HSE gives the (110) surface of TiTaWAl (F-43m) (4.5 Å film) a calculated band gap of 0.0 eV.

GGA-PBEsol gives the rhombohedral AlMg$_2$Pd$_4$Y(11$\bar{2}$0) surface (R$\bar{3}$m) (t$_{film}$ = 11.3 Å) a surface energy of 1.2 J/m².